formula	case	functional	remark	result
Si(100)-2×1 with the dangling bond of every dimer atom saturated by one F	etch step (*Si)2SiF2 + H2O(g) → (*Si)SiF2(OH) + *SiH (H2O breaking the Si-Si back bond; once the site has reacted with 1 F2), in-plane cell area of 1.18 nm²	r2SCAN+rVV10	-	bond length d_Si–O in the product for the bond formed in the reaction 1.63 Å; bond length d_Si–H in the product for the bond formed in the reaction 1.48 Å
amorphous SiO2 with 4.1 OH per nm²	etch step (*O)2Si(OH)2 + H2O(g) → (*O)Si(OH)3 + *OH (H2O breaking the Si-O back bond, with a neighbouring group of the surface as the proton's relay), at a site where one Si atom starts bonded to O at 1.60, O at 1.63, O at 1.64, O at 1.64 Å, 1.45 nm² cell	r2SCAN+rVV10	one patch of a glass that a learned potential made; one site of one small amorphous model; the surface is metastable, as it has a lower form	bond distance of the new Si–O bond in the final state 1.64 Å; length of the new O-H bond in the product (shorter of two) 0.96 Å; length of the new O-H bond in the product (longer of two) 0.97 Å